reaction Rh(CH2CHCHCH2)(Cp)* → Rh(CH2CHCHCH2)* + (Cp)* on Rh(111) precovered with 5.7 NH per nm², 1.57 nm² of surface per periodic cell | harmonic transition-state theory on rev-vdW-DF2 (remark: this method missed its lab check on clean surfaces' barriers; may be too fast, as any rise to the separated fragments isn't counted) | log10 of the reactive uptake coefficient at 300 °C, excluding site blocking by the layer 0.0
SiH₃OC(CH₃)(CHC(CH₃)(O))* → acac* + SiH₃* on Ir(100), acac: acetylacetonate | harmonic transition-state theory on RPBE//rev-vdW-DF2 (remark: the path may rise further; it probably has a faster way to split; only an estimate, as no saddle converged; a reactant or product has no intact minimum; further bonds break past the saddle) | log10 of the reactive sticking coefficient at 300 °C -8.9
the reaction (CH3)2NNH2* → CH3N(CH2)NH2* + H* on Mo(110) precovered with 5.3 I per nm², 1.12 nm² cell | harmonic transition-state theory on rev-vdW-DF2 (remark: this method missed its lab check on clean surfaces' barriers; the barrier may be too high, as the path starts above the reactants' lowest state; any barrier to entering the layer is left out; may be too fast, as any rise to the separated fragments isn't counted) | log10 of the reactive uptake coefficient at 300 °C, excluding site blocking by the layer -4.3
CH₃OH(ads) → CH₃O(ads) + H(ads) on Ru(0001) at a PF₃ precoverage of 2.9 nm⁻², 1.02 nm² of surface per periodic cell | harmonic transition-state theory on rev-vdW-DF2 (remark: this method missed its lab check on clean surfaces' barriers; any barrier to entering the layer is left out) | log10 of the reactive uptake coefficient at 300 °C, excluding site blocking by the layer -1.9
the reaction NiCl2* → NiCl* + Cl* on Al/Ni-terminated NiAl(110) precovered with 22.4 Ni per nm², 0.94 nm² cell | harmonic transition-state theory on RPBE//rev-vdW-DF2 (remark: the saddle has no imaginary mode on a rigid slab; the surface itself rearranges; the program warned about an electronic state; the layer rearranges into a higher form than its reference, and a lower one may exist; the saddle is mainly another motion than the bond's breaking) | log10 of the reactive sticking coefficient at 300 °C 0.0
reaction Ti(CH3)2Cp2* → Ti(CH3)Cp2* + CH3* on Si-terminated C54-TiSi2(111) precovered with 2.8 (Cp) per nm², 1.82 nm² of surface per periodic cell | harmonic transition-state theory on optB88-vdW//rev-vdW-DF2 (remark: the same calculation in rev-vdW-DF2 missed its lab check on clean surfaces' barriers; any barrier to entering the layer is left out; no saddle, and the path may rise further; may be too fast, as any rise to the separated fragments isn't counted) | log10 of the reactive uptake coefficient at 300 °C, excluding site blocking by the layer 0.0
reaction Co(acac)3* → Co(CH3C(O)CHC(CH2)O)(acac)2* + H* on Co/Si-terminated CoSi(100) precovered with 1.3 acac per nm², 1.56 nm² cell, acac: acetylacetonate | harmonic transition-state theory on r2SCAN+rVV10//rev-vdW-DF2 (remark: the same calculation in rev-vdW-DF2 missed its lab check on clean surfaces' barriers; any barrier to entering the layer is left out; the slab's lower magnetic state isn't used; may be too fast, as any rise to the separated fragments isn't counted) | log10 of the reactive uptake coefficient at 300 °C, excluding site blocking by the layer -4.7